DFT results

Formula; Symmetry; System; Functional; Result
V3WRu2; P4/mmm; -; WC; DOS near EF (about ±0.2 eV) 0.994 states/eV per atom
cubic perovskite BaMoO3; Pm-3m; +2.4% biaxial strain in the (001) plane; PET-MAD-S 1.6 (machine-learned potential); lowest Γ-point phonon frequency excluding acoustic modes (imaginary reported as negative) 133.0 cm-1
Ba2Co2RhAuB4; C222; -; PET-OMat-S (machine-learned potential); volume per atom 16.9 Å³ per atom
Hf4PtPd; P4/mmm; -; r²SCAN; "cell parameter a 3.289 angstrom; c 10.69 angstrom; D_calc 14.59 g cm⁻³; mean distance to the closest neighbouring atom 2.871 angstrom; shortest Pd–neighbor distance in the first coordination shell 2.880 angstrom; largest Pd–ligand distance in the first coordination shell 2.880 angstrom"